ZrZnGa₂ (P4/mmm) by DFT (r2SCAN) => DOS within ~0.2 eV of E_F 0.239 states/eV per atom, mean carrier speed at the Fermi energy 8.984 10⁵ m/s, polarization-averaged intraband plasma energy 6.041 eV, intraband plasma frequency ω_p (E ∥ ab) 5.966 eV, free-carrier plasma energy in the c direction 6.186 eV, bulk resistivity × MFP, directional mean 14.28 10⁻¹⁶ Ω m²